Formula	Space group	expt.	Method	Remark	Formation energy per atom [eV atom⁻¹]
Rb4VS4	P-43m, cubic	-	DFT (r2SCAN)	doubtful: it includes the strain energy of another functional's geometry	-1.26
Mo2Ni9Ga3	P-3m1	-	DFT (PBE)	-	0.14
Pb4C3Ge	P-43m, cubic	-	r2SCAN+rVV10	doubtful: it includes the strain energy of another functional's geometry	1.27
ordered Sc0.5Ga0.5N	P4/mmm, tetragonal	-	PW91	-	-0.91
Li2Ti2MnO7	P21/m	-	PBE+U	-	-2.78
PdNiSi4	R-3m, rhombohedral	-	DFT (PBEsol)	-	-0.35
HfNbO4	P-4m2, tetragonal	-	PBE+rVV10L	-	-2.94
Chevrel-phase Mo6SnS8	-	-	DFT-LDA	-	-0.91
AuAl	Pnma	AuAl (β): formation enthalpy -77.4 kJ/mol	DFT (PBEsol)	-	-0.43
SnGe11	P3m1, trigonal	-	DFT (PBE)	-	0.04
RbLaTiNbO6	F-43m, cubic	-	DFT (PBE)	doubtful: it includes the strain energy of another functional's geometry	-2.83
ZnGa2	I4/mcm, tetragonal	-	DFT-LDA	doubtful: it includes the strain energy of another functional's geometry	0.08
ordered Si3.5Ge1.5C2	R3m, rhombohedral	-	rev-vdW-DF2	-	0.17
ordered Ba0.5Sr0.5ZrSe3	P-6m2, hexagonal	-	SCAN	doubtful: it includes the strain energy of another functional's geometry	-1.75
PdPt4Ni3	P4mm, tetragonal	-	DFT-LDA	doubtful: it includes the strain energy of another functional's geometry	-0.02
Sr2GaVN4	P4mm, tetragonal	-	PET-OMat-S (machine-learned potential)	-	-0.78